Crystal	System	Functional	Remark	E_tot − E_tot(AbC AcB stacking) [meV per unit cell]	Vertical distance between the nearest atomic planes of adjacent layers [Å]	Electrostatic potential offset between vacuum plateaus (top minus bottom) [mV]
a bilayer of BiTeI (Te-Bi-I from the bottom) with its upper layer shifted 7/12 of the cell's long diagonal from AbC CbA stacking	sites lettered from the bottom, anions in capitals, AbC AcB is at 1/3	r2SCAN+rVV10	not checked against measurements	10.30	3.393	-807.1